Simulation summary

compound	case	functional	remark	Bader charge of Kr [e]	largest displacement of an atom of the glass [Å]	strain energy of the glass [eV]
amorphous GeS2	one Kr atom, at one cell's lowest site, centred 3.35 Å from the nearest atom of the undisturbed glass, closest contact Kr to S 3.43 Å, at rest	r²SCAN+rVV10	a learned potential made the glass	0.00	0.15	0.03
low-k organosilicate glass (SiCOH) with a 1:1 CH3:Si ratio (Si22C22O33H66 supercell)	one Kr atom, transition-state structure in one cell's limiting constriction, whose centre lies 1.68 Å from the nearest atom of the undistorted network, shortest contact 2.71 Å from guest Kr to host H	r²SCAN+rVV10	the glass is a bond-switching model; the gas only turns or shifts at the saddle; the top is approximate, as no saddle converged	0.01	1.26	0.47